| compound | system | theory | remark | Fermi contact term for ⁶⁹Ga [MHz] | anisotropic part (A∥ − a_iso)/2 of the ⁶⁹Ga hyperfine interaction [MHz] |
|---|---|---|---|---|---|
| GaP | vacancy–tellurium complex (VGa–TeP), charge -1, spin 1/2, about Cs symmetry, nucleus: Ga with 4 P at 2.35 to 2.38 Å, 2.35 Å from the atom with the most spin | HSE06 | the isotropic part lacks core polarization | -48.0 | -1.51 |
| GaN | rhodium in an interstitial position (Rh_i), charge 0, spin 1/2, about C1 symmetry, nucleus: Ga with 4 N at 1.89 to 2.12 Å and 1 Rh at 2.30 Å, 2.3 Å from the atom with the most spin | r²SCAN on HSE06 geometries | the isotropic part lacks core polarization; in a test radical the isotropic part was over 25% off the all-electron value | -61.5 | 4.53 |